DFT results

Compound	Symmetry	System	Method	Remark	Result
PtNi3Al4	I4/mmm	(100) surface, 10.3 Å film	DFT (PBEsol)	-	surface energy σ 1.65 J m⁻²
Ni₂PtCo₃	-	(001) film, ~10 Å thick, outermost Co replaced by Ru	HSE06 hybrid DFT	doubtful: the run may have ended in a false, metastable or unconverged electronic or spin state	density of states within about 0.2 eV of the Fermi energy 0.245 states/eV per atom; electron spin polarization in an energy window around EF -43.67 %; largest local spin magnetic moment μ_spin 2.235 μ_B
Mn2Ge	P63/mmc	Ga substituting for Ge, 1 in 12	r2SCAN meta-GGA	-	density of states within about 0.4 eV of the Fermi energy 0.579 states/eV per atom; electron spin polarization in an energy window around EF -24.04 %; net spin magnetization integrated over the cell 76.93 μ_B; largest local spin magnetic moment μ_spin 3.445 μ_B
VW2Ge3Si3	I4mm	(110) surface, 4.6 Å film	HSE06 hybrid DFT	-	work function φ 4.56 eV